With LDA, we obtain for Au_Hg in orthorhombic Cd3HgSe4 (#31) (1/4 substitution) (remark: doubtful: it includes the strain energy of another functional's geometry) a substitutional energy of 1.82 eV.

Calculations on Cr substituting for Mo (site 1 of 3) in Ta2Mo3C2N3 (P3m1) (1 in 12) with r²SCAN yield a substitutional energy of 0.76 eV.

Calculations on Ga_Sn (site 2 of 2) in monoclinic ZrNbSn2S8 (#6) (1/8 substitution) with SevenNet-0 (machine-learned potential) (remark: doubtful: it includes the strain energy of another functional's geometry) yield a substitutional energy of -0.15 eV.

Calculations on Fe_Ni in triclinic Co6PtNi2Al3 (#2) (1/4 substitution) with MACE-MPA-0 (machine-learned potential) yield a substitutional energy of 0.04 eV.

Calculations on Cl_Br in rhombohedral CsBrF6 (#166) (1/4 substitution) with r²SCAN yield a substitutional energy of 2.54 eV.

Calculations on Li substituting for Sc in rock-salt ScN (Fm-3m) (1 in 16) with r2SCAN+D3(BJ)-ATM yield a substitutional energy of 6.29 eV.

Calculations on Ge substituting for Sb in Ti5CuSb3 (P63/mcm) (1 in 12) with r2SCAN+SOC (remark: doubtful: it includes the strain energy of another functional's geometry) yield a substitutional energy of -0.12 eV.

With HSE, we obtain for Ta_V in orthorhombic Ag3VTe4 (#31) (1/4 substitution) (remark: doubtful: it includes the strain energy of another functional's geometry) a substitutional energy of -0.26 eV.

Calculations on As_Nb in ferroelectric LiNbO3 (1/8 substitution) with r2SCAN+D3(BJ) (remark: doubtful: it includes the strain energy of another functional's geometry) yield a substitutional energy of 6.15 eV.

Calculations on Ga_Ge (4-fold site) in orthorhombic Ba2AuIn4Ge3 (#21) (1/9 substitution) with r²SCAN yield a substitutional energy of -0.25 eV.

With r²SCAN, we obtain for Co_Fe (next to 1 Al and 13 Fe) in tetragonal Fe8Al (#139) (1/24 substitution) a substitutional energy of -0.35 eV.

With MACE-MPA-0 (machine-learned potential), we obtain for Au_Pb in orthorhombic CsPbCl2Br (#65) (1/6 substitution) a substitutional energy of 3.04 eV.